Calculated properties

Formula	Space group	Case	Theory	Result
WMoSe3Te	-	sheet, +1.5% uniaxial strain in its plane, at right angles to a shortest lattice vector	r2SCAN meta-GGA	electron band mass 0.45 m0
RuCoAl2	P4/mmm, No. 123	P4/mmm ordering, 33% unlike pairs	DFT (PBEsol)	lattice constant a 2.911 angstrom; lattice parameter c 5.799 angstrom; crystallographic density D_x 7.229 g/cm3; mean distance to the closest neighbouring atom 2.504 angstrom
InGeSbTe4	I-4m2, No. 119	same cell size and shape as GaGeSbTe4	DFT (PBEsol)	DOS near E_F (about ±0.2 eV) 0.369 states/eV per atom
Na2YAuCl6	Fm-3m	at 6 GPa	GW (G₀W₀@PBEsol)	computed energy gap 3.22 eV